{"compound": "Rb3CsTe2", "space_group": "P-4m2", "method": "HSE06", "lowest optical phonon at the zone centre (negative if imaginary) [cm⁻¹]": 41.62}
{"compound": "Ti2RuRh", "space_group": "Fm-3m", "method": "SCAN", "volume [Å³/atom]": 14.3}
{"compound": "InB4N5", "space_group": "Imm2", "method": "GFN1-xTB (tight binding)", "remark": "doubtful: it relaxed to a cell whose proportions differ from the given one's by over 8%; without LO-TO splitting", "highest zone-center phonon [cm-1]": 1034}
{"compound": "TiZr2Se4Te2", "space_group": "C2/m", "method": "optB86b-vdW", "density of states within about 0.2 eV of the Fermi level [states/eV per atom]": 0.275}
{"compound": "Ba2LiNS", "space_group": "P4/mmm", "method": "WC", "volume [Å³/atom]": 23.3}
{"compound": "MgCd2ZnSe4", "space_group": "Pm", "system": "at 1 GPa", "method": "GW (G₀W₀@r²SCAN)", "calculated smallest direct gap [eV]": 2.370}
{"compound": "PbO2 (lead dioxide)", "space_group": "Pnnm", "measured": "PbO2 (β, P42/mnm): optical gap 1.7 eV", "method": "HSE06", "calculated band gap [eV]": 0.28}
{"compound": "SnAlInLa", "space_group": "Pmmm", "method": "LDA", "formation energy [eV/atom]": -0.50}